Nb5Pd in Cmmm by PBEsol → formation enthalpy -0.11 eV per atom
Mo6SnSi in P4/mmm by r²SCAN+rVV10+SOC → formation enthalpy 0.10 eV per atom
Ta-Mn-Co-Rh compound TaMnCoRh in I-4m2 by PBEsol → formation enthalpy -0.23 eV per atom
H8As2ClF in F-43m by PBEsol → formation enthalpy -0.20 eV per atom
Pr-Pt-Pd-Ga compound PrPtPdGa in P63mc by PET-OMat-S (machine-learned potential) → formation enthalpy -0.90 eV per atom
rubidium cobalt fluoride Rb2CoF4 in I4/mmm, ferromagnetic by LDA (remark: doubtful: it includes the strain energy of another functional's geometry) → formation enthalpy -2.48 eV per atom
lead tin mercury telluride PbSn2HgTe4 in Cmmm by PBEsol → formation enthalpy -0.24 eV per atom
Pb7Se3Te4 in R-3m, ordering with R-3m symmetry, 14% of pairs unlike by PBEsol → formation enthalpy -0.44 eV per atom